Simulation summary

## amorphous MoO3 slab model of molybdenum native oxide with 4.1 OH/nm² compared to an amorphous SiO2 slab with 4.1 OH/nm², initial uptake of tricarbonyl(trimethylenemethane)ruthenium after the inhibitor 3-hexyne (100 Pa; a full layer wherever it stays), at 10 Pa precursor
transition-state theory on optB88-vdW//r2SCAN+rVV10 (no better than guessing on published processes) results
remark: r2SCAN+rVV10 missed its lab check on sticking probabilities; first steps on ideal surfaces, not a film's selectivity; one patch of a glass that a learned potential made; the reference surface relaxed to a lower form; the slab has a lower form; this approach missed its lab check on selectivity; uptake on oxidised Mo is rough
decades of uptake selectivity, oxidised Mo over SiO2, at 150 °C: -14.1